Calculated properties

Compound, System, Theory, Remark, Result
amorphous Al2O3 with 7.2×10¹⁴ OH/cm², "reaction O-H* + WF6 → O-WF5* + HF at a full inhibitor layer of aniline (bound by aniline + OH* → C6H6N* + H2O; 4.5 per nm²), A = 1.11 nm², P = 10 Pa", transition-state theory on optB88-vdW//r2SCAN+rVV10, not checked against measurements; a higher saddle may lie on the way; an unconfirmed saddle; one patch of a glass that a learned potential made; the slab has a lower form; with estimated vibrations, "log10 of the site-normalized net reaction rate in s⁻¹ at 250 °C, with competing channels neglected -22.2; log10 of the site-normalized net reaction rate in s⁻¹ at 400 °C, with competing channels neglected -17.4; log10 of the site-normalized net reaction rate in s⁻¹ at 550 °C, with competing channels neglected -14.3"
pristine Cu(111), "reaction EtOH → C2H5O* + H* (by C-H scission; EtOH = ethanol), A = 0.88 nm², P = 10 Pa", transition-state theory on rev-vdW-DF2//r2SCAN+rVV10, this method missed its lab check on sticking probabilities; assumes that the H is carried off; with estimated vibrations, "log10 of the site-normalized net reaction rate in s⁻¹ at 150 °C, with competing channels neglected -7.9; log10 of the site-normalized net reaction rate in s⁻¹ at 250 °C, with competing channels neglected -6.2; log10 of the site-normalized net reaction rate in s⁻¹ at 350 °C, with competing channels neglected -5.0; log10 of the site-normalized net reaction rate in s⁻¹ at 450 °C, with competing channels neglected -4.1"
pristine W(110), "reaction HfI4 → HfI3* + I* at a full inhibitor layer of trimethoxy(propyl)silane (bound by Si(nPr)(OMe)3 → SiC5H13O2* + CH2O* + ½ H2; 2.0 per nm²), less one molecule per cell,, A = 1.48 nm², P = 10 Pa", transition-state theory on rev-vdW-DF2//r2SCAN+rVV10, "not checked against measurements; its electronic state is in doubt; the product can fall back, so it assumes a further step that takes 1 s; the reference layer relaxed to a lower form; with estimated vibrations", "log10 of the site-normalized net reaction rate in s⁻¹ at 150 °C, with competing channels neglected -3.3; log10 of the site-normalized net reaction rate in s⁻¹ at 250 °C, with competing channels neglected -2.5; log10 of the site-normalized net reaction rate in s⁻¹ at 350 °C, with competing channels neglected -2.0"
amorphous SiO2 with 4.1×10¹⁴ OH/cm², "reaction [C2HN3]H* + RuO4 → [C2HN3]ORuO2(OH)* at a full inhibitor layer of 1,2,4-triazole (bound by triazole + OH* → C2H2N3* + H2O; 3.4 per nm²), less one molecule per cell,, A = 1.45 nm², P = 10 Pa", transition-state theory on optB88-vdW//r2SCAN+rVV10, "not checked against measurements; from a constrained structure, not a true saddle; one patch of a glass that a learned potential made; the slab has a lower form; with estimated vibrations", "log10 of the site-normalized net reaction rate in s⁻¹ at 150 °C, with competing channels neglected -5.7; log10 of the site-normalized net reaction rate in s⁻¹ at 250 °C, with competing channels neglected -4.6; log10 of the site-normalized net reaction rate in s⁻¹ at 350 °C, with competing channels neglected -3.9"
"TiN(111) covered by a complete O layer continuing the N sublattice, with H on one third of the O atoms", "reaction O-H* + MoOF4 → O-MoF4(OH)*, A = 0.93 nm², P = 10 Pa", transition-state theory on optB88-vdW//r2SCAN+rVV10, "r2SCAN+rVV10 missed its lab check on sticking probabilities; crowded by its periodic images; the adsorbed molecule is an ion; the product can fall back, so it assumes a further step that takes 1 s", "log10 of the site-normalized net reaction rate in s⁻¹ at 150 °C, with competing channels neglected -5.0; log10 of the site-normalized net reaction rate in s⁻¹ at 250 °C, with competing channels neglected -4.2; log10 of the site-normalized net reaction rate in s⁻¹ at 350 °C, with competing channels neglected -4.3; log10 of the site-normalized net reaction rate in s⁻¹ at 450 °C, with competing channels neglected -5.5"
bare Ru(0001), "reaction MoO2Cl2 → MoOCl2* + O* at a full inhibitor layer of butanethiol (bound by BuSH → C4H9S* + ½ H2; 5.7 per nm²), 1.57 nm² cell, gas at 10 Pa", transition-state theory on rev-vdW-DF2//r2SCAN+rVV10, "not checked against measurements; from a constrained structure, not a true saddle; the inhibitors move aside, over an unknown barrier; the product can fall back, so it assumes a further step that takes 1 s; the top may be a constrained point on the way into the layer; with estimated vibrations", "log10 of the site-normalized net reaction rate in s⁻¹ at 250 °C, with competing channels neglected -15.5; log10 of the site-normalized net reaction rate in s⁻¹ at 400 °C, with competing channels neglected -12.1; log10 of the site-normalized net reaction rate in s⁻¹ at 550 °C, with competing channels neglected -10.7"
amorphous HfO2 with 6.7×10¹⁴ OH/cm², "reaction O-H* + Hf(NMe2)4 → O-Hf(NMe2)3* + HNMe2 (Hf(NMe2)4 = tetrakis(dimethylamido)hafnium), A = 1.19 nm², P = 10 Pa", transition-state theory on HSE06-D3(BJ)//r2SCAN+rVV10, r2SCAN+rVV10 missed its lab check on sticking probabilities; a lower path may exist; includes a rearrangement of the surface; one patch of a glass that a learned potential made; with estimated vibrations, "log10 of the site-normalized net reaction rate in s⁻¹ at 150 °C, with competing channels neglected 4.1; log10 of the site-normalized net reaction rate in s⁻¹ at 250 °C, with competing channels neglected 4.1; log10 of the site-normalized net reaction rate in s⁻¹ at 350 °C, with competing channels neglected 4.0; log10 of the site-normalized net reaction rate in s⁻¹ at 450 °C, with competing channels neglected 4.0"
pristine Mo(110), "reaction [C5H7O2]* + Mo(NMe2)4 → NMe2* + [C5H7O2]Mo(NMe2)3* (Mo(NMe2)4 = tetrakis(dimethylamido)molybdenum) at a full inhibitor layer of acetylacetone (enol) (bound by Hacac → C5H7O2* + ½ H2; 3.3 per nm²), less one molecule per cell,, A = 1.54 nm², P = 10 Pa", transition-state theory on r2SCAN+rVV10, "not checked against measurements; an unconfirmed saddle; the product can fall back, so it assumes a further step that takes 1 s; the reference layer relaxed to a lower form; with estimated vibrations", "log10 of the site-normalized net reaction rate in s⁻¹ at 150 °C, with competing channels neglected -34.5; log10 of the site-normalized net reaction rate in s⁻¹ at 250 °C, with competing channels neglected -31.2; log10 of the site-normalized net reaction rate in s⁻¹ at 350 °C, with competing channels neglected -29.0"
"hydroxylated monoclinic ZrO2(-111), with 4.5 bridging OH per nm²", "reaction [C6H5N]H* + HfCl4 → [C6H5N]HfCl3* + HCl at a full inhibitor layer of aniline (bound by aniline + OH* → C6H6N* + H2O; 2.3 per nm²), 1.33 nm² cell, gas at 10 Pa", transition-state theory on HSE06-D3(BJ)//r2SCAN+rVV10, "not checked against measurements; a higher saddle may lie on the way; from a constrained structure, not a true saddle; the true top may be higher; with estimated vibrations", "log10 of the site-normalized net reaction rate in s⁻¹ at 150 °C, with competing channels neglected -0.4; log10 of the site-normalized net reaction rate in s⁻¹ at 250 °C, with competing channels neglected 2.1; log10 of the site-normalized net reaction rate in s⁻¹ at 350 °C, with competing channels neglected 3.7"
wurtzite-type CoO(0001) surface with a bridging OH coverage of 5.7 nm⁻² (model of the native oxide of Co), "reaction Ru(tmm)(CO)3 → Ru(tmm)(CO)2* + CO (Ru(tmm)(CO)3 = tricarbonyl(trimethylenemethane)ruthenium) at a full inhibitor layer of acetic acid (bound by AcOH + OH* → C2H3O2* + H2O; 5.7 per nm²), less one molecule per cell,, A = 1.40 nm², P = 10 Pa", transition-state theory on HSE06-D3(BJ)//r2SCAN+rVV10, not checked against measurements; with estimated vibrations, "log10 of the site-normalized net reaction rate in s⁻¹ at 150 °C, with competing channels neglected -20.8; log10 of the site-normalized net reaction rate in s⁻¹ at 250 °C, with competing channels neglected -16.9; log10 of the site-normalized net reaction rate in s⁻¹ at 350 °C, with competing channels neglected -14.3"
amorphous Si3N4 with 4.3 NH2 and 4.3 NH per nm², "reaction W(CO)6 → WC6O6* (in which the surface's Si-N bond parts), 1.16 nm² cell, gas at 10 Pa", transition-state theory on ωB97M-V//r2SCAN+rVV10, "r2SCAN+rVV10 missed its lab check on sticking probabilities; its edge-sharing tetrahedra may be unusually reactive; one patch of a glass that a learned potential made; the product can fall back, so it assumes a further step that takes 1 s; the slab has a lower form", "log10 of the site-normalized net reaction rate in s⁻¹ at 150 °C, with competing channels neglected -12.0; log10 of the site-normalized net reaction rate in s⁻¹ at 250 °C, with competing channels neglected -10.0; log10 of the site-normalized net reaction rate in s⁻¹ at 350 °C, with competing channels neglected -8.8; log10 of the site-normalized net reaction rate in s⁻¹ at 450 °C, with competing channels neglected -8.8"
Cu2O(100) slab with 5.6 bridge-bonded OH per nm² (native Cu oxide model), "reaction AcOH → OAc* + H* (by O-H scission; AcOH = acetic acid), A = 1.43 nm², P = 10 Pa", transition-state theory on optB88-vdW//r2SCAN+rVV10, "r2SCAN+rVV10 missed its lab check on sticking probabilities; the product can fall back, so it assumes a further step that takes 1 s; with estimated vibrations", "log10 of the site-normalized net reaction rate in s⁻¹ at 150 °C, with competing channels neglected -7.8; log10 of the site-normalized net reaction rate in s⁻¹ at 250 °C, with competing channels neglected -8.9; log10 of the site-normalized net reaction rate in s⁻¹ at 350 °C, with competing channels neglected -9.7; log10 of the site-normalized net reaction rate in s⁻¹ at 450 °C, with competing channels neglected -10.3"